Simulation summary

Crystal & System & Functional & Remark & Result \\
\hline
InGaZnO$_4$ quenched into the amorphous state at 270 K ps⁻¹ & O atom (bonded to 2 In and 1 Zn at 1.96 to 2.13 Å), non-defective cell, melt-quench realization 6 & LAK on r²SCAN geometries & such values missed their lab check; a learned potential made the glass & ¹⁷O quadrupolar coupling constant C_Q 5.21 MHz \\
Ga$_2$O$_3$ (amorphous) & O atom (bonded to 3 Ga; 3.79 Å from the defect) (the higher in coupling of 2 such) at interstitial H (charge -1; as H on metal; nearest metals Ga at 1.6 Å, Ga at 2.0 Å, Ga at 2.7 Å, Ga at 2.8 Å and Ga at 3.2 Å) & HSE06 on r²SCAN geometries & such values missed their lab check; a learned potential made the glass; usually not the lowest form at this charge & ¹⁷O quadrupolar coupling constant C_Q 5.89 MHz \\
amorphous In-Ga-Zn-O (In:Ga:Zn = 4:2:3) & O atom (bonded to 1 In and 2 Ga; 2.56 Å from the defect) at an O vacancy holding one H (charge -1; as H on metal; the missing O was bonded to 3 In; nearest metals In at 1.7 Å, In at 2.1 Å, In at 2.3 Å, Ga at 3.0 Å and Zn at 3.1 Å) & DFT (r2SCAN) & such values missed their lab check; a learned potential made the glass; it may ionize in a larger cell; metals trap two of the electrons, and in HSE06 such forms are almost never as stable as charge +1 & ¹⁷O quadrupolar coupling constant C_Q 4.60 MHz; η (EFG) 0.42 \\
amorphous In-Ga-Zn-O (In:Ga:Zn = 5:1:6) & O atom (bonded to 3 In and 1 Zn; 2.65 Å from the defect) at an O vacancy (charge 0; the missing O was bonded to 1 In and 3 Zn; nearest metals In at 1.5 Å, Zn at 1.5 Å, Zn at 2.4 Å, Zn at 2.9 Å and In at 3.5 Å) & LAK on r²SCAN geometries & such values missed their lab check; a learned potential made the glass; it may ionize in a larger cell; the sign means little, as η is near 1 & ¹⁷O quadrupolar coupling constant C_Q -1.52 MHz \\
amorphous In-Ga oxide (In:Ga = 3:1) & O atom (bonded to 1 In and 2 Ga; 3.42 Å from the defect) at an O vacancy holding two H (charge +2; as one H on metal and a hydroxyl; the missing O was bonded to 1 In and 2 Ga; nearest metals Ga at 1.7 Å, Ga at 2.2 Å, In at 2.4 Å, In at 3.2 Å and Ga at 3.4 Å) & LAK on r²SCAN geometries & such values missed their lab check; a learned potential made the glass; includes a lasting rearrangement of the glass & ¹⁷O quadrupolar coupling constant C_Q 5.74 MHz \\
amorphous In-Ga-Zn-O (In:Ga:Zn = 1:2:1) & O atom (bonded to 1 In and 2 Ga at 1.81 to 2.13 Å), non-defective cell, melt-quench realization 1 & HSE06 on r²SCAN geometries & such values missed their lab check; a learned potential made the glass; the sign means little, as η is near 1 & ¹⁷O quadrupolar coupling constant C_Q 5.55 MHz \\
amorphous In-Ga-Zn-O (In:Ga:Zn = 2:2:1) & O atom (bonded to 2 In, 1 Ga and 1 Zn at 1.92 to 2.37 Å), non-defective cell, melt-quench realization 7 & HSE06 on r²SCAN geometries & such values missed their lab check; a learned potential made the glass & ¹⁷O quadrupolar coupling constant C_Q 3.71 MHz \\
a-InZnO (In:Zn = 1:3) & O atom (bonded to 1 In and 4 Zn; 3.93 Å from the defect) at an O vacancy (charge 0; the missing O was bonded to 1 In and 3 Zn; nearest metals Zn at 1.8 Å, Zn at 1.8 Å, Zn at 1.8 Å, In at 2.2 Å and Zn at 3.1 Å) & LAK on r²SCAN geometries & such values missed their lab check; a learned potential made the glass; includes a lasting rearrangement of the glass & ¹⁷O quadrupolar coupling constant C_Q 1.71 MHz \\
a-InZnO (In:Zn = 1:5) & O atom (bonded to 2 In and 2 Zn; 3.68 Å from the defect) at an O vacancy (charge 0; the missing O was bonded to 1 In and 3 Zn; nearest metals Zn at 1.7 Å, Zn at 1.8 Å, Zn at 2.1 Å, In at 2.2 Å and Zn at 2.9 Å) & HSE06 on r²SCAN geometries & such values missed their lab check; a learned potential made the glass; it may ionize in a larger cell & ¹⁷O quadrupolar coupling constant C_Q -3.40 MHz \\
amorphous In-Ga-Zn oxide (In:Ga:Zn = 2:1:1) & O atom (bonded to 4 In; 2.91 Å from the defect) at an O vacancy holding one H (charge -1; as H on metal; the missing O was bonded to 3 In and 1 Zn; nearest metals Zn at 1.8 Å, In at 2.2 Å, In at 2.7 Å, In at 2.8 Å and In at 3.4 Å) & LAK on r²SCAN geometries & such values missed their lab check; a learned potential made the glass; it may ionize in a larger cell; metals trap two of the electrons, and in HSE06 such forms are almost never as stable as charge +1 & ¹⁷O quadrupolar coupling constant C_Q 2.28 MHz \\
amorphous In-Ga-Zn-O (In:Ga:Zn = 2:1:2) & O atom (bonded to 2 In, 1 Ga and 1 Zn; 2.87 Å from the defect) at interstitial H (charge +1; as a hydroxyl; nearest metals Ga at 2.3 Å, Zn at 2.5 Å, In at 2.5 Å, Ga at 2.6 Å and Zn at 2.9 Å) & LAK on r²SCAN geometries & such values missed their lab check; a learned potential made the glass & ¹⁷O quadrupolar coupling constant C_Q 2.53 MHz \\